DFT results

We ran LDA on the (100) surface of GaAlN2 (space group P-4m2) (4.7 Å film) and found that its IP is 5.6 eV.

When the hafnium zirconate (010) surface (space group Pmmn) (3.6 Å thick layer) is calculated with HSE03, the IP is 7.1 eV.

When the SnGeTe₂ (010) surface (space group Cm) (8.6 Å thick layer) is calculated with PBEsol, the IP is 4.5 eV.

We ran r2SCAN+D4 on the (001) surface of alpha-cristobalite SiO2 (space group P41212) (7.1 Å film) and found that its IP is 8.5 eV. Measurements on SiO2 (amorphous) find an ionisation energy of 9.4 eV.

When the (100) surface of In2BSb3 (space group Imm2) (6.3 Å film) is calculated with PBEsol, the IP is 4.5 eV.

When the CuPt-ordered In₂SbAs (112̄0) surface (8.9 Å thick layer) is calculated with PBEsol, the IP is 4.7 eV.

When an isolated sheet of germanium(II) telluride is calculated with vdW-DF-cx, the IP is 4.4 eV.

We ran PBEsol on the HgMg₄Te₅ (100) surface (space group I4̄) (20.4 Å thick layer) and found that its IP is 5.6 eV.

When the (111) face of cubic diamond (carbon) (hydrogen-terminated film, 16.4 Å thick) is calculated with PBE+D2, the IP is 3.4 eV.

We ran HSE06@PBE on the HfZrSe₄ (010) surface (space group P2₁/m) (5.9 Å thick layer) and found that its IP is 5.4 eV.

We ran PBE+D3(BJ) on a thin (111)-oriented layer of sodium monosulfide (thickness of about 11 Å, with substitution of the outermost Na by Ag) and found that its IP is 5.3 eV.

We ran r2SCAN+D3(BJ) on an isolated sheet of WMoS₄ (space group Cm) (2 layers thick) (remark: doubtful) and found that its IP is 5.6 eV.